Calculations on B substituting for Si (site 1 of 3) in WSiC2 (P3m1) (11.1% B) with DFT-PBE yield a density of states within about 0.4 eV of the Fermi energy of 0.334 states/eV per atom.

Calculations on the (001) surface of PtPd2 (I4/mmm) (17.8 Å film) with DFT-PBEsol yield a calculated band gap E_g of 0.00 eV.

With PBEsol+D3(BJ), we obtain for a (11-20)-oriented surface of Cd4HgS5 (R3m) (slab thickness = 4.1 Å) a VBM depth below vacuum of 5.79 eV.

Calculations on a (010)-oriented surface of FeCo2Pt (C2/m) (slab thickness = 5.2 Å) with DFT (LDA) yield an average nearest-neighbor distance ⟨d_NN⟩ of 2.374 Å, a z_max − z_min of the slab's atomic positions of 3.825 Å and a shortest interatomic contact of 2.312 Å.